Calculated properties

RaCa2Bi2 [P-3m1] was studied in HSE06, where its calculated smallest direct gap equals 1.57 eV.

Within PBE, Cs2I [I41/amd] is found to have a volume of 81.8 Å³/atom.

Within HSEsol, NaTaSe2 [P63/mmc] is found to have a volume of 19.6 Å³/atom.

Cs4Sn3Br12 [P4/m] was studied in r²SCAN+rVV10, where its D_calc equals 4.44 g/cc, its formation energy with respect to competing phases equals 36 meV per atom, its crystal binding energy relative to isolated atoms equals 3.02 eV/atom and its density of states at the Fermi level equals 0.20 per eV per atom.

Within r2SCAN, WRh6Pt2Zn [P4/mmm] is found to have a D_calc of 14.70 g/cc, a crystal binding energy relative to isolated atoms of 5.56 eV/atom and a density of states at the Fermi level of 0.85 per eV per atom.

FeNiBe2Si [I4mm] was studied in r2SCAN, where its volume equals 9.3 Å³/atom.

Cr2Os3O10 [P42/mnm] was studied in r²SCAN+U, where its modulus of rigidity equals 100 GPa and its Young modulus equals 265 GPa.

Within r²SCAN+rVV10, Na2PdSe2 [Immm] is found to have a volume of 21.8 Å³/atom.

Within r²SCAN+U, MnHfF6 [Fm-3m] is found to have a volume of 17.4 Å³/atom.

Rb4N5(N3)Br2 [Amm2] was studied in HSE06, where its calculated smallest direct gap equals 4.95 eV.

Within r²SCAN+rVV10, H3AsO4 [P1] (ISPIN = 1) is found to have a calculated smallest direct gap of 4.40 eV.

CaRu2P2 [I4/mmm] was studied in PBEsol, where its volume equals 15.7 Å³/atom.

BaMg2P2 [P-3m1] was studied in LAK, where its formation energy equals -1.09 eV/atom.

Within r²SCAN+rVV10, Y2CuGaTe4 [R3m] is found to have a volume of 29.2 Å³/atom.

Within PBE, HfTa2B6 [P6/mmm] is found to have a D_calc of 11.82 g/cc, a formation energy with respect to competing phases of -1 meV per atom, a crystal binding energy relative to isolated atoms of 7.46 eV/atom and a density of states at the Fermi level of 0.23 per eV per atom.

Within r²SCAN+rVV10, ZrCuSiAs [P4/nmm] is found to have a D_calc of 6.68 g/cc, a formation energy with respect to competing phases of 4 meV per atom, a crystal binding energy relative to isolated atoms of 5.20 eV/atom and a density of states at the Fermi level of 0.15 per eV per atom.